Calculated properties

Ba3Al2O6 (I4/mmm)
functional: DFT-PBEsol
formation enthalpy: -2.89 eV/atom
measured: Ba3Al2O6 (Pa-3): formation enthalpy = -3522.5 kJ/mol (298 K)

InBa (Pm-3m)
functional: DFT-HSE06
formation enthalpy: -0.44 eV/atom

AlPtAgTi (I-4m2)
functional: SOGGA11
formation enthalpy: -0.61 eV/atom

Mo4SeTe7 (Pm)
functional: DFT (LDA)
remark: doubtful: it includes the strain energy of another functional's geometry
formation enthalpy: -0.34 eV/atom

TiNiSi3 (Cmmm)
functional: AM05
remark: doubtful: it includes the strain energy of another functional's geometry
formation enthalpy: -0.52 eV/atom

W4TaZrHf2Si4 (Amm2)
functional: MS-B86bl
formation enthalpy: -0.37 eV/atom

BiSnY4S2 (P2/m)
functional: PET-OMAD-S (machine-learned potential)
formation enthalpy: -1.47 eV/atom

MnAu3Mg (P21/m)
functional: r²SCAN+rVV10
remark: doubtful: it includes the strain energy of another functional's geometry
formation enthalpy: -0.40 eV/atom

CuCaO2 (Cmmm)
functional: DFT-r2SCAN
formation enthalpy: -1.93 eV/atom

IrCa2O4 (I4/mmm)
functional: RPA@r²SCAN
formation enthalpy: -2.06 eV/atom

PdYMg (P6_3/mmc)
functional: MS1
formation enthalpy: -0.64 eV/atom

Zn4CuPt5 (P4/mmm)
functional: DFT-r2SCAN
formation enthalpy: -0.54 eV/atom